First-principles data

compound; space group; theory; result
ScTiFe₄; F4̄3m, #216; DFT-r2SCAN; "bare Drude plasma energy 3.57 eV; lowest volume plasmon energy Ep 9.33 eV; plasmonic FOM (−Re ε/Im ε) at 633 nm 0.19; αs (opaque sample) 40 %; daylight transmission at 10 nm thickness 20 %; interband ε2 averaged over 800–2500 nm 40"
Ba₂Mo₁₅Se₁₉; R3̄c, #167; DFT-r2SCAN; "Ba 5d partial density of states at the Fermi level per eV per Ba atom 0.082; Mo 4d partial density of states at the Fermi level per eV per Mo atom 0.79; Se 4p partial density of states at the Fermi level per eV per Se atom 0.33"
Sr₂MnO₃Br; P4/nmm, #129; r²SCAN+U+rVV10; local magnetic moment on Mn 3.35 μ_B
Hf₂Pd₂GaBi; I4̄2d, #122; DFT-r2SCAN; "K/μ 2.33; longitudinal speed of sound 4.20 km s⁻¹; transverse speed of sound 2.19 km s⁻¹; Debye-averaged speed of sound 2.45 km s⁻¹; TD 266 K; minimum lattice thermal conductivity κ_min 0.63 W/(m·K)"